Computed values

Sr4In2Ge2BiAs [Pm] was studied in PBEsol, where its mean distance from the In site to its 3 nearest neighbours equals 2.781 Å. Within PBEsol, InLaSe$_{2}$ [#6] is found to have a mean distance from the In site to its 3 nearest neighbours of 2.891 Å. InBN$_{2}$ [#12] was studied in r2SCAN+rVV10, where its mean distance from the In site to its 3 nearest neighbours equals 2.103 Å. InLa$_{2}$Si$_{2}$ [#12] was studied in PBEsol, where its mean distance from the In site to its 3 nearest neighbours equals 2.638 Å. InLaTeSe [#6] was studied in HSE06, where its mean distance from the In site to its 3 nearest neighbours equals 2.902 Å.